First-principles data

Mg<sub>2</sub>NF in I4<sub>1</sub>/amd, free holes by r2SCAN with spin–orbit coupling -> thermopower S with 1e+18 carriers/cm³ at 900 K 805 uV/K, thermopower S with 1e+19 carriers/cm³ at 900 K 607 uV/K, thermopower S with 1e+20 carriers/cm³ at 900 K 408 uV/K, thermopower S with 1e+21 carriers/cm³ at 900 K 210 uV/K
Na<sub>3</sub>AgO<sub>2</sub> in Ibam, n-type conduction by r2SCAN with spin–orbit coupling -> thermopower S with 1e+18 carriers/cm³ at 900 K -589 uV/K, thermopower S with 1e+19 carriers/cm³ at 900 K -391 uV/K, thermopower S with 1e+20 carriers/cm³ at 900 K -202 uV/K, thermopower S with 1e+21 carriers/cm³ at 900 K -63 uV/K
AgMnO4 in P21/c, electrons by r2SCAN with spin–orbit coupling (remark: The undoped crystal's own electrons and holes change the coefficient by 10 μV/K or more up to 10¹⁸ per cm³ at 600 K and up to 10²⁰ at 900 K, and the second set's often at heavier doping and lower temperature too. Those values, of which some even have their sign reversed, hang on the gap, and on giving electrons and holes the same relaxation time. r2SCAN usually makes a gap too narrow. HSE06 gives these bands a gap of 1.41 eV) -> thermopower S with 1e+18 carriers/cm³ at 900 K 100 uV/K, thermopower S with 1e+19 carriers/cm³ at 900 K -60 uV/K, thermopower S with 1e+20 carriers/cm³ at 900 K -374 uV/K, thermopower S with 1e+21 carriers/cm³ at 900 K -208 uV/K
BaCa4Se5 in C2/m, electrons by HSE06 with spin–orbit coupling -> thermopower S with 1e+18 carriers/cm³ at 900 K -632 uV/K, thermopower S with 1e+19 carriers/cm³ at 900 K -434 uV/K, thermopower S with 1e+20 carriers/cm³ at 900 K -242 uV/K, thermopower S with 1e+21 carriers/cm³ at 900 K -77 uV/K
ordered In<sub>0.875</sub>Al<sub>0.125</sub>As in F-43m, n-type conduction by r2SCAN with spin–orbit coupling (remark: The undoped crystal's own electrons and holes change the coefficient by 10 μV/K or more up to 10¹⁸ per cm³ at 900 K, and the second set's often at heavier doping and lower temperature too. Those values hang on the gap, and on giving electrons and holes the same relaxation time. r2SCAN usually makes a gap too narrow. HSE06 gives these bands a gap of 0.63 eV) -> thermopower S with 1e+18 carriers/cm³ at 900 K -159 uV/K, thermopower S with 1e+19 carriers/cm³ at 900 K -105 uV/K
CaGeN2 in I-42d, holes by HSE06 with spin–orbit coupling -> thermopower S with 1e+18 carriers/cm³ at 900 K 674 uV/K, thermopower S with 1e+19 carriers/cm³ at 900 K 476 uV/K, thermopower S with 1e+20 carriers/cm³ at 900 K 286 uV/K, thermopower S with 1e+21 carriers/cm³ at 900 K 145 uV/K
K<sub>4</sub>BeAs<sub>2</sub> in R-3m, n-type conduction by r2SCAN with spin–orbit coupling -> thermopower S with 1e+18 carriers/cm³ at 900 K -481 uV/K, thermopower S with 1e+19 carriers/cm³ at 900 K -286 uV/K, thermopower S with 1e+20 carriers/cm³ at 900 K -118 uV/K
HgSnS in P3m1, n-type conduction by HSE06 with spin–orbit coupling -> thermopower S with 1e+18 carriers/cm³ at 900 K -165 uV/K, thermopower S with 1e+19 carriers/cm³ at 900 K -369 uV/K, thermopower S with 1e+20 carriers/cm³ at 900 K -231 uV/K, thermopower S with 1e+21 carriers/cm³ at 900 K -94 uV/K
ordered Mg<sub>0.75</sub>Zn<sub>0.25</sub>O in P4/mmm, free holes by HSE06 with spin–orbit coupling -> thermopower S with 1e+18 carriers/cm³ at 900 K 702 uV/K, thermopower S with 1e+19 carriers/cm³ at 900 K 504 uV/K, thermopower S with 1e+20 carriers/cm³ at 900 K 305 uV/K, thermopower S with 1e+21 carriers/cm³ at 900 K 115 uV/K
Sr<sub>4</sub>Al<sub>6</sub>O<sub>12</sub>Te sodalite, free holes by r2SCAN with spin–orbit coupling (remark: The holes are so heavy that they may hop rather than move in bands, which the calculation assumes) -> thermopower S with 1e+18 carriers/cm³ at 900 K 784 uV/K, thermopower S with 1e+19 carriers/cm³ at 900 K 586 uV/K, thermopower S with 1e+20 carriers/cm³ at 900 K 387 uV/K, thermopower S with 1e+21 carriers/cm³ at 900 K 180 uV/K
Y<sub>2</sub>GeTaN<sub>5</sub> in Cmc2<sub>1</sub>, n-type conduction by HSE06 with spin–orbit coupling -> thermopower S with 1e+18 carriers/cm³ at 900 K -552 uV/K, thermopower S with 1e+19 carriers/cm³ at 900 K -358 uV/K, thermopower S with 1e+20 carriers/cm³ at 900 K -175 uV/K
Sr(OH)<sub>2</sub> in Pnma, n-type conduction by HSE06 with spin–orbit coupling -> thermopower S with 1e+18 carriers/cm³ at 900 K -538 uV/K, thermopower S with 1e+19 carriers/cm³ at 900 K -342 uV/K, thermopower S with 1e+20 carriers/cm³ at 900 K -159 uV/K